Calculated properties

A Hf atom (bonded to 5 O at 2.02 to 2.40 Å; 2.6 Å into the monoclinic HfO2(001) from the electrode's outer plane) in a stack of metal-insulator-metal stack of monoclinic (001) HfO₂ with (111) TiN electrodes was studied in PBEsol ΔSCF on r2SCAN geometries (remark: atoms' shifts narrowly missed their lab check; one small model of the interface; a final state screened by an electron from the metal, up to 1 eV under the poorly screened one; the oxide's binding energies are probably too high), where its offset of the solid's Fermi-referenced Hf 4f binding energy from the vacuum-referenced Hf 4f ionization energy of gaseous HfF₄ equals -9.10 eV.
A Hf atom (bonded to 5 O at 2.02 to 2.11 Å and 1 Ru at 2.82 Å; 2.7 Å into the amorphous HfO2 from the electrode's outer plane) in a stack of Ru(0001)/a-HfO₂/Ru(0001) was studied in r2SCAN ΔSCF (remark: atoms' shifts narrowly missed their lab check; one small model of the interface; the stack has a lower, rebuilt form; the oxide's binding energies are probably too high), where its offset of the solid's Fermi-referenced Hf 4f binding energy from the vacuum-referenced Hf 4f ionization energy of gaseous HfF₄ equals -9.44 eV.
Within LAK ΔSCF on r2SCAN geometries, a Hf atom (bonded to 7 O at 2.06 to 2.76 Å; 4.0 Å into the amorphous HfO2 from the electrode's outer plane) in a stack of Pt(111)/a-HfO₂/Pt(111) (remark: atoms' shifts narrowly missed their lab check; one small model of the interface; the stack has a lower, rebuilt form; the oxide's binding energies are probably too high) is found to have an offset of the solid's Fermi-referenced Hf 4f binding energy from the vacuum-referenced Hf 4f ionization energy of gaseous HfF₄ of -9.15 eV.
A Hf atom (bonded to 7 O at 2.02 to 2.22 Å; 3.3 Å into the monoclinic HfO2(010) from the electrode's outer plane) in a stack of monoclinic HfO2(010) between W(110) electrodes with 5.6 more O per nm² was studied in PBEsol ΔSCF on r2SCAN geometries (remark: atoms' shifts narrowly missed their lab check; one small model of the interface; a final state screened by an electron from the metal, up to 1 eV under the poorly screened one; the oxide's binding energies are probably too high), where its offset of the solid's Fermi-referenced Hf 4f binding energy from the vacuum-referenced Hf 4f ionization energy of gaseous HfF₄ equals -8.80 eV.